Calculated properties

formula; space group; system; theory; remark; γ_surf [J/m^2]
Pb3SeTe2(001) slab; Immm; t_film = 20.1 Å; SevenNet-0 (machine-learned potential); -; 0.21
Zr4PtSi; P4/mcc; (101) surface, 6.2 Å film; HSE06; doubtful: it includes the strain energy of another functional's geometry; 1.92